{"formula": "breakdown of Ti(NH2)Br3 already adsorbed on N/Ti-terminated TiN(100) into TiBr3* and NH2*", "xc": "rev-vdW-DF2", "length of the breaking Ti-N bond in the transition state [Å]": 4.18, "imaginary frequency of the transition state (magnitude, rigid slab) [1/cm]": 71, "q_ads(TS), net Bader charge [e]": -0.86, "ZPE(TS) − ZPE(reactant state) [eV]": -0.05}